{"formula": "initially bare α-Al2O3(0001), then modified (added HF: 0.7 per nm²)", "case": "recoil ejection of F from the surface, F knocked outward at 0° to the surface normal, no atom higher, 1 F-Al bond to the substrate, 1.37 nm² supercell at 0 K", "xc": "r²SCAN", "d(F–Al) for the bond to the surface before the kick [angstrom]": 1.66, "net atomic charge from Bader analysis of the F atom about to be kicked [e]": -0.86, "mean Bader charge ⟨q_Al⟩ of its bonding partners before the recoil [e]": 2.49}